Computed values

L12 Ni₃Al, +2% uniaxial strain along [001], other dimensions held by PBEsol+DMFT => largest persistent d-electron local moment in the paramagnet 0.159 μ_B, maximum instantaneous local moment of a d shell 1.004 μ_B, QP mass enhancement 1.688
LaYMn₂Co₂P₄ (C222) by PBEsol+DMFT => largest persistent d-electron local moment in the paramagnet 0.275 μ_B, maximum instantaneous local moment of a d shell 1.894 μ_B, QP mass enhancement 1.238
NbS (P-6m2), -1% biaxial strain in the (10-10) plane by PBEsol+DMFT => largest persistent d-electron local moment in the paramagnet 0.124 μ_B, maximum instantaneous local moment of a d shell 1.716 μ_B, QP mass enhancement 1.115
Pd2Ni3In3 (P-62m) by PBEsol+DMFT => largest persistent d-electron local moment in the paramagnet 0.111 μ_B, maximum instantaneous local moment of a d shell 0.972 μ_B, QP mass enhancement 1.410
CoPdNi₄ (P3m1), +2.4% uniaxial strain along [11-20] by PBEsol+DMFT => largest persistent d-electron local moment in the paramagnet 1.336 μ_B, maximum instantaneous local moment of a d shell 1.802 μ_B, QP mass enhancement 2.763
NiZnAl (Imma) by PBEsol+DMFT => largest persistent d-electron local moment in the paramagnet 0.034 μ_B, maximum instantaneous local moment of a d shell 0.924 μ_B, QP mass enhancement 1.115
ZrTi2Mo (P4/mmm) by PBEsol+DMFT => largest persistent d-electron local moment in the paramagnet 0.163 μ_B, maximum instantaneous local moment of a d shell 1.757 μ_B, QP mass enhancement 1.121
Zr₇Mo (P4/mmm), on the lattice of Ta7Mo by PBEsol+DMFT => largest persistent d-electron local moment in the paramagnet 0.149 μ_B, maximum instantaneous local moment of a d shell 1.748 μ_B, QP mass enhancement 1.019
CaCr₂As₂ (P-3m1) by PBEsol+DMFT (remark: not the ground state) => largest persistent d-electron local moment in the paramagnet 3.862 μ_B, maximum instantaneous local moment of a d shell 4.047 μ_B
BaRh₂In (R-3m) by PBEsol+DMFT => largest persistent d-electron local moment in the paramagnet 0.112 μ_B, maximum instantaneous local moment of a d shell 1.133 μ_B, QP mass enhancement 1.210
KMnO2 (P2/c) by PBEsol+DMFT => largest persistent d-electron local moment in the paramagnet 3.906 μ_B, maximum instantaneous local moment of a d shell 3.986 μ_B
Mo₃ZrSe₈ (P-3m1) by PBEsol+DMFT => largest persistent d-electron local moment in the paramagnet 0.203 μ_B, maximum instantaneous local moment of a d shell 1.848 μ_B, QP mass enhancement 1.132
Ag₃TiAl₄ (P4/mmm), on the lattice of Ag3CoAl4 by PBEsol+DMFT => largest persistent d-electron local moment in the paramagnet 0.117 μ_B, maximum instantaneous local moment of a d shell 1.621 μ_B, QP mass enhancement 1.062
Zr2CoIr3In2 (C222), +1% biaxial strain in the (010) plane by PBEsol+DMFT => largest persistent d-electron local moment in the paramagnet 0.544 μ_B, maximum instantaneous local moment of a d shell 1.507 μ_B, QP mass enhancement 1.516
Nb2AlC (R-3m), +3% biaxial strain in the (0001) plane by PBEsol+DMFT => largest persistent d-electron local moment in the paramagnet 0.067 μ_B, maximum instantaneous local moment of a d shell 1.702 μ_B, QP mass enhancement 1.080
Mo₂C (P-3m1) by PBEsol+DMFT => largest persistent d-electron local moment in the paramagnet 0.078 μ_B, maximum instantaneous local moment of a d shell 1.748 μ_B, QP mass enhancement 1.103
Nb2ZnC (P63/mmc), -1% biaxial strain in the (10-10) plane by PBEsol+DMFT => largest persistent d-electron local moment in the paramagnet 0.071 μ_B, maximum instantaneous local moment of a d shell 1.705 μ_B, QP mass enhancement 1.091
Au₈MnCu₃ (C2/m) by PBEsol+DMFT => largest persistent d-electron local moment in the paramagnet 3.836 μ_B, maximum instantaneous local moment of a d shell 3.928 μ_B
Mn₄Al₃GaGe₄ (I4mm) by PBEsol+DMFT => largest persistent d-electron local moment in the paramagnet 2.134 μ_B, maximum instantaneous local moment of a d shell 2.704 μ_B
HfTiSi₂C₄ (P3m1) by PBEsol+DMFT => largest persistent d-electron local moment in the paramagnet 0.013 μ_B, maximum instantaneous local moment of a d shell 1.459 μ_B
BaSrNb2O6 (Fm-3m) by PBEsol+DMFT => largest persistent d-electron local moment in the paramagnet 0.176 μ_B, maximum instantaneous local moment of a d shell 1.490 μ_B, QP mass enhancement 1.228
Ti₂ZnSn (C2/m) by PBEsol+DMFT => largest persistent d-electron local moment in the paramagnet 0.303 μ_B, maximum instantaneous local moment of a d shell 1.698 μ_B, QP mass enhancement 1.339
NiSn₂Pb₂ (Immm) by PBEsol+DMFT => largest persistent d-electron local moment in the paramagnet 0.046 μ_B, maximum instantaneous local moment of a d shell 0.953 μ_B, QP mass enhancement 1.092
WRu3C4 (R3m) by PBEsol+DMFT => largest persistent d-electron local moment in the paramagnet 0.000 μ_B, maximum instantaneous local moment of a d shell 1.524 μ_B, QP mass enhancement 1.087
B20 NiSi (P2₁3) by PBEsol+DMFT => largest persistent d-electron local moment in the paramagnet 0.022 μ_B, maximum instantaneous local moment of a d shell 0.963 μ_B, QP mass enhancement 1.118
BaNiO₃ (P6₃mc) by PBEsol+DMFT => largest persistent d-electron local moment in the paramagnet 0.032 μ_B, maximum instantaneous local moment of a d shell 1.181 μ_B
MnZnCl₂ (C2/m) by PBEsol+DMFT => largest persistent d-electron local moment in the paramagnet 4.852 μ_B, maximum instantaneous local moment of a d shell 4.866 μ_B
Pt2NiGa (P4/mmm), +2.25% shear strain between [001] and [100] by PBEsol+DMFT => largest persistent d-electron local moment in the paramagnet 0.346 μ_B, maximum instantaneous local moment of a d shell 1.042 μ_B, QP mass enhancement 1.760
Ba2ScFeO6 (Fm-3m) by PBEsol+DMFT (remark: not the ground state) => largest persistent d-electron local moment in the paramagnet 2.893 μ_B, maximum instantaneous local moment of a d shell 3.153 μ_B
BaCoCuP₂ (I-4m2) by PBEsol+DMFT => largest persistent d-electron local moment in the paramagnet 0.317 μ_B, maximum instantaneous local moment of a d shell 1.450 μ_B, QP mass enhancement 1.286
SrCa₂LaRh (P4/mmm) by PBEsol+DMFT => largest persistent d-electron local moment in the paramagnet 0.006 μ_B, maximum instantaneous local moment of a d shell 1.021 μ_B, QP mass enhancement 1.006
FeAlGe (P4/nmm) by PBEsol+DMFT => largest persistent d-electron local moment in the paramagnet 0.249 μ_B, maximum instantaneous local moment of a d shell 1.658 μ_B, QP mass enhancement 1.331